Computed values

With transition-state theory on rev-vdW-DF2//r²SCAN+rVV10, we obtain for tetrakis(dimethylamido)hafnium adsorbed on a full inhibitor layer of (dimethylamino)trimethylsilane (bound by SiMe3(NMe2) + H* → SiC3H9* + C2H7N; 3.1 per nm²) on OH-terminated monoclinic HfO2(-111) (2.3 terminal and 2.3 bridging OH nm⁻²) (cell footprint 1.31 nm², gas pressure set to 10 Pa) (remark: not checked against measurements; with estimated vibrations) a log₁₀ of the equilibrium fractional surface coverage of the undissociated molecule at 250 °C, reactions excluded of -10.5.
Calculations on tricarbonyl(trimethylenemethane)ruthenium adsorbed on a full inhibitor layer of (dimethylamino)trimethylsilane (bound by SiMe3(NMe2) → SiC3H9* + C2H6N*; 1.1 per nm²) on Ru(0001), with a quarter layer of O in hcp hollows (2×2) (1.76 nm² cell, gas at 10 Pa) with transition-state theory on optB88-vdW//r²SCAN+rVV10 (remark: not checked against measurements; the inhibitors move aside, over an unknown barrier; with estimated vibrations) yield a log₁₀ of the equilibrium fractional surface coverage of the undissociated molecule at 250 °C, reactions excluded of -3.2.
With transition-state theory on rev-vdW-DF2//r²SCAN+rVV10, we obtain for H2 adsorbed on O-terminated TiN(111) (a complete O layer on the sites of the next N layer, H on a third of the O) carrying the product of O-H* + WCl5 → O-WCl4* + HCl (cell footprint 0.93 nm², gas pressure set to 10 Pa) (remark: not checked against measurements; the precursor's own reaction is doubtful) a log₁₀ of the equilibrium fractional surface coverage of the undissociated molecule at 250 °C, reactions excluded of -11.6.
With transition-state theory on r²SCAN+rVV10, we obtain for (cyclopentadienyl)trimethoxohafnium adsorbed on a full inhibitor layer of acetylacetone (enol) (bound by Hacac → C5H7O2* + ½ H2; 2.7 per nm²), less one molecule per cell, on bare copper(111) (cell footprint 1.48 nm², gas pressure set to 10 Pa) (remark: not checked against measurements; the inhibitors move aside, over an unknown barrier; with estimated vibrations) a log₁₀ of the equilibrium fractional surface coverage of the undissociated molecule at 250 °C, reactions excluded of -8.1.
With transition-state theory on rev-vdW-DF2//r²SCAN+rVV10, we obtain for tetraisopropoxohafnium adsorbed on bare cobalt(0001) (cell footprint 1.47 nm², gas pressure set to 10 Pa) (remark: this method missed its lab check on desorption) a log₁₀ of the equilibrium fractional surface coverage of the undissociated molecule at 250 °C, reactions excluded of -0.1.
Calculations on HfCl4 adsorbed on a full inhibitor layer of (dimethylamino)dimethyl(3,3,3-trifluoropropyl)silane (bound by SiMe2(C2H4CF3)(NMe2) + H* → SiC5H10F3* + C2H7N; 2.1 per nm²), less one molecule per cell, on amorphous SiO2 surface bearing 4.1 OH groups per nm² (cell footprint 1.45 nm², gas pressure set to 10 Pa) with transition-state theory on ωB97M-V//r²SCAN+rVV10 (remark: not checked against measurements; one patch of a glass that a learned potential made; the slab has a lower form; with estimated vibrations) yield a log₁₀ of the equilibrium fractional surface coverage of the undissociated molecule at 250 °C, reactions excluded of -3.8.
With transition-state theory on r²SCAN+rVV10, we obtain for tricarbonyl(trimethylenemethane)ruthenium adsorbed on a full inhibitor layer of ethanol (bound by EtOH + OH* → C2H5O* + H2O; 5.7 per nm²) on w-CoO(0001) with a bridging OH density of 5.7 × 10¹⁴ cm⁻² (Co native oxide model) (cell footprint 1.40 nm², gas pressure set to 10 Pa) (remark: not checked against measurements; with estimated vibrations) a log₁₀ of the equilibrium fractional surface coverage of the undissociated molecule at 250 °C, reactions excluded of -10.8.
Calculations on MoO2Br2 adsorbed on disordered RuO2 adlayer on Ru(0001) with surface OH coverage of 3.8 per nm² (model of native RuOx on Ru) (cell footprint 1.57 nm², gas pressure set to 10 Pa) with transition-state theory on r²SCAN+rVV10 (remark: not checked against measurements; includes a change of the surface's moments; one patch of a glass that a learned potential made; the adsorbed molecule has a nearly broken bond) yield a log₁₀ of the equilibrium fractional surface coverage of the undissociated molecule at 250 °C, reactions excluded of 0.0.
With transition-state theory on HSE06-D3(BJ)//r²SCAN+rVV10, we obtain for Mo(CO)6 adsorbed on a full inhibitor layer of trimethoxy(phenyl)silane (bound by SiPh(OMe)3 + H* → SiC8H11O2* + CH4O; 1.8 per nm²), less one molecule per cell, on amorphous Al2O3 with 7.2 OH per nm² (1.11 nm² cell, gas at 10 Pa) (remark: not checked against measurements; one patch of a glass that a learned potential made; the slab has a lower form; with estimated vibrations) a log₁₀ of the equilibrium fractional surface coverage of the undissociated molecule at 250 °C, reactions excluded of -5.3.
Calculations on H2 adsorbed on a full inhibitor layer of pyridine (bound by pyridine → C5H4N* + ½ H2; 4.2 per nm²) on bare platinum(111) (cell footprint 1.67 nm², gas pressure set to 10 Pa) with transition-state theory on r²SCAN+rVV10 (remark: this method missed its lab check on layers' densities and losses) yield a log₁₀ of the equilibrium fractional surface coverage of the undissociated molecule at 250 °C, reactions excluded of -7.7.
With transition-state theory on r²SCAN+rVV10, we obtain for bis(ethylbenzene)molybdenum adsorbed on bare TaN(100), cubic phase, distorted (cell footprint 1.54 nm², gas pressure set to 10 Pa) (remark: not checked against measurements; a structure isn't fully relaxed; the adsorbed molecule has a nearly broken bond; the ideal slab's distortion is peculiar to this cell) a log₁₀ of the equilibrium fractional surface coverage of the undissociated molecule at 250 °C, reactions excluded of -0.1.
Calculations on H2O adsorbed on a full inhibitor layer of benzenethiol (bound by PhSH → C6H5S* + ½ H2; 2.0 per nm²) on bare tungsten(110) (cell footprint 1.48 nm², gas pressure set to 10 Pa) with transition-state theory on r²SCAN+rVV10 (remark: this method missed its lab check on layers' densities and losses) yield a log₁₀ of the equilibrium fractional surface coverage of the undissociated molecule at 250 °C, reactions excluded of -7.4.
With transition-state theory on rev-vdW-DF2//r²SCAN+rVV10, we obtain for bis(cyclopentadienyl)ruthenium adsorbed on NiSi(010) without adsorbates, in the Pnma convention that takes b as the shortest axis (cell footprint 1.13 nm², gas pressure set to 10 Pa) (remark: not checked against measurements; the adsorbed molecule has a nearly broken bond; the slab has a lower form) a log₁₀ of the equilibrium fractional surface coverage of the undissociated molecule at 250 °C, reactions excluded of 0.0.
With transition-state theory on optB88-vdW//r²SCAN+rVV10, we obtain for tricarbonyl(trimethylenemethane)ruthenium adsorbed on a full inhibitor layer of butanethiol (bound by BuSH → C4H9S* + ½ H2; 5.0 per nm²) on Mo(110) surface covered by half a monolayer of oxygen on triply coordinated sites in a (2×1) pattern (cell footprint 1.82 nm², gas pressure set to 10 Pa) (remark: not checked against measurements; with estimated vibrations) a log₁₀ of the equilibrium fractional surface coverage of the undissociated molecule at 250 °C, reactions excluded of -7.4.
With transition-state theory on r²SCAN+rVV10, we obtain for tetrakis(tert-butoxo)hafnium adsorbed on amorphous Si3N4 with 4.3 F and 4.3 NH per nm² (1.16 nm² cell, gas at 10 Pa) (remark: not checked against measurements; crowded by its periodic images; one patch of a glass that a learned potential made; the slab has a lower form) a log₁₀ of the equilibrium fractional surface coverage of the undissociated molecule at 250 °C, reactions excluded of -5.5.